First-principles data

r2SCAN run on SiGe3 (space group P-4m2), Cu_i[0], 32-atom cell, Si-rich growth conditions finished: formation energy = 2.10 eV
PET-MAD-S 1.6 (machine-learned potential) run on Cd2Be2S3Te (space group P3m1), Cd_Be[0] (site 1 of 2), 32-atom cell, chemical potentials of the pure elements finished: formation energy = 0.19 eV
r2SCAN+rVV10 run on Pb3S2Se (space group Immm), Pb_Se[0], 30-atom cell, chemical potentials of the pure elements (remark: doubtful: it includes the strain energy of another functional's geometry) finished: formation energy = 3.04 eV
SevenNet-0 (machine-learned potential) run on alpha-PbO2-type GeO2 (space group Pbcn), O_i[0], 24-atom cell, O-rich growth conditions finished: formation energy = 3.23 eV